| compound | space group | theory | γ_surf [J m-2] |
|---|---|---|---|
| Sc2H2S(20-21) | P63/mmc | DFT (r2SCAN) | 1.32 |